Simulation summary

ordered Ga0.5In0.5As0.5Sb0.5 (R3m, rhombohedral), at a pressure of 1 GPa / PBE / cell volume per atom: 29.2 Å³/atom
BaGaLaO4 (I4mm, tetragonal), uniaxial [001] strain of +3%, laterally clamped / PBE / average distance from each atom to its closest neighbor: 2.154 Å
VPtSe2Te2 (P2/m), on the lattice of TaPtSe2Te2 / PBE+D3(BJ) / DOS within ~0.2 eV of EF: 0.566 states/eV per atom / spin polarization P close to the Fermi level: 47.00 % / highest spin moment of any atom: 1.520 μB
Li2MnN2 (P-3m1), +0.75% uniaxial strain along [1-100] / optB86b-vdW+U / net magnetic moment μ: 0.60 μ_B/atom
ReS4Sn, freestanding sheet / PBEsol+SOC / DOS within ~0.2 eV of EF: 0.648 states/eV per atom
CdPbSSe (Pmm2, orthorhombic) / PBEsol / cell volume per atom: 31.1 Å³/atom
NbW3S8 (Pmm2) / PBE+D3(BJ) / cell volume per atom: 17.6 Å³/atom
ordered Cd0.5Mg0.5CS3 (R-3, rhombohedral) / PBE / mass density: 2.969 g/cm3 / average distance from each atom to its closest neighbor: 1.904 Å / unit-cell parameter a: 5.973 Å / c-axis lattice parameter: 19.18 Å / average nearest-neighbor distance at the 6-coordinate Mg site: 2.613 Å